Simulation summary

formula; space group; case; method; softest optical mode frequency at q = 0 (negative if unstable) [cm^-1]; average electronic part of the relative permittivity; zero-frequency electronic refractive index (directional average); birefringence (ne − no)
hexagonal Cs3Cl2Br; P-6m2; -0.8% [0001] uniaxial strain; PBEsol; 35.02; 2.587; 1.609; 0.035